First-principles data

* pristine Ru(0001), C atom (in C14H18Ru; bonded to 3 C) of reacted Ru(EtCp)2 (rearranged), coverage 0.99 per nm²: r2SCAN ΔSCF on r2SCAN+rVV10 geometries (remark: its lab check passed, but had no case like this; other products may be lower) BE(C 1s) relative to the Fermi edge with single-line experimental calibration 284.11 eV
* amorphous Ga-Zn mixed oxide with a molar Ga-to-Zn ratio of 1:2, O atom (bonded to 4 Zn; 3.63 Å from the defect) at an O vacancy holding two H (charge +2; as one H on metal and a hydroxyl; the missing O was bonded to 4 Zn; nearest metals Zn at 1.8 Å, Zn at 1.9 Å, Zn at 2.1 Å, Zn at 2.4 Å and Zn at 3.4 Å): HSE06 on r2SCAN geometries (remark: such values missed their lab check; a learned potential made the glass) C_Q (e²qQ/h) of ¹⁷O 2.15 MHz
* second transition structure for Sn-N bond cleavage by HF in aqueous solution, Sn(OH)3-NHSn(OH)3 cluster for the oxidised surface of a nitride of Sn, 3 further explicit waters, etchant at 1 mol/L, a path on which the metal first binds the new group; at this point: Sn-N breaks and H transfer: ωB97M-V/SMD//B3LYP-D4 Wiberg bond order (WBO) of the tin–nitrogen bond to the leaving group 0.06, IAO partial charge of the central Sn 1.99 e, IAO-derived partial atomic charge on the N being displaced -0.99 e
* amorphous In2O3, O atom (neighbours In at 2.15 Å (which has 6 O), In at 2.17 Å (4 O), In at 2.18 Å (6 O), In at 2.24 Å (5 O); 2.6 Å from the defect) at an O vacancy with one H 2.1 Å away (charge -1; as H on metal; the missing O was bonded to 3 In; the metals nearest to the vacant site are In at 1.6 Å, In at 1.8 Å, In at 2.1 Å, In at 3.6 Å and In at 3.8 Å): HSE06 ΔSCF on r2SCAN geometries (remark: not checked against measurements; a learned potential made the glass; it may ionize in a larger cell; metals trap two of the electrons, and in HSE06 such forms are almost never as stable as charge +1; without the cell's charged background, about 0.2 eV higher per unit of positive charge) ΔBE(O 1s) relative to the O mean in the defect-free film 0.43 eV
* Ge at the fcc Ir Σ5 (210)[001] symmetric tilt GB, one solute atom per 0.83 nm²: DFT (r2SCAN) (remark: only its sign was checked against measurements; the fracture surfaces are metastable) change in Griffith work of interfacial separation per solute atom (Rice-Wang, negative if embrittling), solute at the energetically preferred site on either fracture surface -1.44 eV, change in work of separation per unit area (solute at its most stable site on either fracture surface) -0.28 J/m2
* monoclinic ZrO2, space group P21/c, doped with erbium (6.25% of cation sites) and containing 1.56% compensating oxygen vacancies, clamped to the polar phase's (001) plane at 0% biaxial strain, in its own lowest orientation, one quasi-random Zr30Er2O63 cell: DFT (r2SCAN) (remark: not checked against measurements; 4f levels left out) theoretical bandgap (counting any defect levels) 4.10 eV
* H-Si(100) surface (2×1, 1 H on each dimer atom), etch step F2(g) → F (on the site's neighbour Si) + F (on the site's neighbour Si), with the surface's Si-Si and Si-Si parted (the first reaction of F2 near the C-Si back bond of (*Si)2(*SiH)CH; C in place of the reacting Si atom), 1.18 nm² cell: r2SCAN+rVV10 vibrational zero-point correction to the product energy with respect to the infinitely separated reactants 0.05 eV
* gas-phase dissociative ionization e⁻ + Sc(OH)(OEt)2 → Sc(OH)(OEt)⁺ + OEt + 2 e⁻: PBE0-D3(BJ)//ωB97X-D3(BJ) (remark: not checked against measurements; a structure keeps a stray imaginary mode) thermochemical threshold at 0 K 10.43 eV
* α-cristobalite SiO2(101) with OSi(CH3)3 and OH surface densities of 2.4 and 2.4 nm⁻², respectively, band of the symmetric C-H stretch of CH3 bonded to Si (2 modes per cell) at the reacting site before the step O-H* + SiMe3(NMe2) → O-SiMe3* + HNMe2, 1.6 nm² cell: DFT (PBEsol) (remark: one of several forms of this termination) average length of the stretching bonds 1.104 Å
* a-InGaZnO (In:Ga:Zn = 2:3:1), O atom (neighbours Ga at 1.78 Å (which has 4 O), In at 2.05 Å (5 O), In at 2.18 Å (6 O)), defect-free, quenched sample 5: r2SCAN ΔSCF (remark: not checked against measurements; a learned potential made the glass) ΔBE(O 1s) relative to the O mean in the defect-free film -0.14 eV
* amorphous In-Zn oxide (In:Zn = 1:3), Zn atom (bonded to 4 O; 2.29 Å from the defect) at interstitial H (charge -1; as a hydroxyl; nearest metals Zn at 2.3 Å, Zn at 2.5 Å, Zn at 2.7 Å, In at 2.7 Å and In at 2.7 Å): LAK on r2SCAN geometries (remark: such values missed their lab check; a learned potential made the glass; it may ionize in a larger cell; metals trap two of the electrons, and in HSE06 such forms are almost never as stable as charge +1) zinc-67 quadrupolar coupling C_Q -17.9 MHz
* Hf on Si's site near the interface of Hf0.5Zr0.5O2/SiO2 on Si(001), 2.5 Å into the amorphous SiO2 from interface 2, the first interface of SiO2 with Hf0.5Zr0.5O2, at a site bonded to 4 O: hybrid DFT (HSE06) (remark: one site in one model; shallow levels aren't counted) equilibrium charge state for any Fermi level position in the Si gap 0.00 e
* zinc-blende GaP (space group F-43m), Cr on Ga's site, charge 0, spin 3/2, about C3v symmetry, nucleus: Ga with 4 P at 2.36 to 2.38 Å, 3.83 Å from the atom with the most spin, mean of 6 alike: PBEsol on HSE06 geometries (remark: the isotropic part lacks core polarization) ⁶⁹Ga isotropic hyperfine coupling 29.5 MHz, ⁶⁹Ga anisotropic hyperfine parameter b (A∥ = a + 2b) 0.74 MHz
* wurtzite GaN, complex of substitutional F on the N site and substitutional Fe on the Ga site, charge +2, spin 5/2, about Cs symmetry, nucleus: Ga with 4 N at 1.93 to 1.96 Å, 3.2 Å from the atom with the most spin, mean of 2 alike, the higher in isotropic coupling's size of 2 such: hybrid DFT (HSE06) nuclear quadrupole coupling constant (NQCC) of gallium-69 -7.51 MHz, electric field gradient asymmetry parameter 0.72, atomic spin population (Voronoi partitioning) 0.012 electrons, atomic s spin population ρ_s (PAW sphere) 0.002 electrons, p-orbital spin population in the atom's PAW sphere 0.006 electrons, integrated d spin density inside the atomic PAW sphere 0.005 electrons
* monoclinic HfO2 (space group P21/c), Nb on Hf's site next to Si on Hf's site, net spin 1 μB at charge +2 and 0 μB at charge +1: hybrid DFT (HSE06) (remark: the same atoms are lower as another defect; the host also self-traps holes; such barriers missed their lab check, and real ones can be far lower) classical activation energy for hole capture at charge +1, from the CC diagram 0.12 eV
* pristine Pd(111), ordered monolayer of the carboxylic acid C11H5F17O2 (R-COOH → RCOO* + ½ H2, R = 1H,1H,2H,2H-perfluorodecyl), 2.54 molecules per nm², 1 per cell: rev-vdW-DF2 (remark: this kind of calculation missed its lab check; r2SCAN+rVV10's magnetism here may be an artefact; such changes were mostly too negative; without spin, though the layer may be magnetic) work function change upon coating -0.45 eV